Simulation summary

Cu in Fm-3m, no. 225, Zn_Cu-N_i pair, supercell of 108 sites, pair distance 1.99 Å, 4 shared host neighbours, N with 5 neighbouring Cu / RPBE on rescaled r2SCAN geometries (remark: not checked against measurements) / binding energy of the complex (positive if association is favoured) -0.065 eV